We ran r2SCAN on Cs3AcTa2O8 (cesium actinium tantalum oxide) in P-3m1 and found that its energy above hull (E_hull) is 25 meV per atom, its energy of cohesion is 6.04 eV per atom, its ρ_calc is 5.91 g/cm3 and its ΔEf with SOC is -2.876 eV per atom.
When La5N4F in Immm is calculated with r2SCAN, the spectral extent of optical hyperbolicity is 0.00 eV and the absorptive part ε2 of the interband dielectric function averaged from 800 to 2500 nm is 5.3.
We ran r2SCAN with spin–orbit coupling on PbCePa2O8 in I-4m2 and found that its spin-splitting energy ΔE (VB) is 12 meV and its conduction-band spin splitting Δc is 0.00 meV.
We ran r2SCAN on Mn2BaAsN2 in P-1 and found that its bulk elastic modulus is 38 GPa.
We ran r2SCAN on LaSbF8 in P21/m and found that its average La Bader charge is 2.40 e, its average Sb Bader charge is 3.42 e and its average F Bader charge is -0.73 e.
When intermetallic CaMg3Bi3 in R-3 is calculated with r2SCAN+rVV10, the lightness (L*) is 60, the CIE a* is -4, the CIELAB b* (+ yellow, − blue) is -16 and the chroma C* is 16.
We ran r2SCAN on intermetallic Ca5MgZn6 in Immm and found that its interband ε2 at 0.5 eV is 91, its interband ε2 at 0.75 eV is 32, its interband ε2 at 1 eV is 17, its interband ε2 at 1.25 eV is 11, its interband ε2 at 1.5 eV is 8.3 and its interband ε2 at 2 eV is 9.3.
We ran r2SCAN+U on K6MnF8 (potassium manganese fluoride) in Fm-3m and found that its ΔHf is -2.96 eV per atom.
We ran r2SCAN+U on Cs2V3MoF12 (cesium vanadium molybdenum fluoride) in R-3m and found that its computed bandgap energy is 0.00 eV.
We ran r2SCAN+U+rVV10 on ordered TiI1.5Cl1.5 in Amm2 and found that its net spin moment is 0.00 μB per atom.
When Hg2In2ZrCl6 (mercury indium zirconium chloride) in C2/m is calculated with r2SCAN+rVV10, the conduction-band effective mass is 0.39 m_0.
When intermetallic TiIrCuZn in F-43m is calculated with r2SCAN, the per-atom electron population of the occupied Zn(3d) states is 10 and the occupied Zn 3d band centre relative to EF is -7.39 eV.
When K2CmCl5 in Pnma is calculated with r2SCAN+rVV10, the magnitude of the Cm spin magnetic moment with spin-orbit coupling is 6.53 Bohr magnetons.
When BaPd2P (barium palladium phosphide) in Cmmm is calculated with r2SCAN, the first-neighbor distance r(Pd–P) is 2.41 Å and the first-neighbor distance r(Ba–Pd) is 3.24 Å.
As measured, Na0.5CoO2 (alloy, Pmmn) has an ordered moment of 0.34 μB (for Co, Co1 site (larger moment), low temperature, neutron diffraction). When Na-ordered P2-Co2NaO4 in Pmmn is calculated with r2SCAN+U, the largest sphere-integrated spin magnetic moment is 1.05 Bohr magnetons and the total energy of the lowest non-AM ordering minus that of the lowest AM ordering is -8.5 meV per magnetic atom.
When intermetallic Ti2MoSn in Cmcm is calculated with r2SCAN, the stiffness matrix element C11 is 221 GPa, the stiffness matrix element C12 is 102 GPa, the stiffness matrix element C13 is 128 GPa, the stiffness matrix element C22 is 257 GPa, the stiffness matrix element C23 is 73.1 GPa and the stiffness matrix element C33 is 285 GPa.